Crystal	Symmetry	System	Method	Density of states within about 0.4 eV of the Fermi level [states/eV per atom]
W4NbSi10	I4/mmm, tetragonal	substitutional As impurity at the Si site (site 3 of 5), 10% As-doped	BEEF-vdW	0.241